Computed values

With SOGGA11, we obtain for Mn7FeAl8 (Cmmm) (middle pair) a density of states within about 0.4 eV of the Fermi level of 0.919 states/eV per atom, a spin polarisation near the Fermi level of -63.50 %, a net spin moment of the cell of 26.2 μB and a largest spin moment on one atom of 1.881 μB.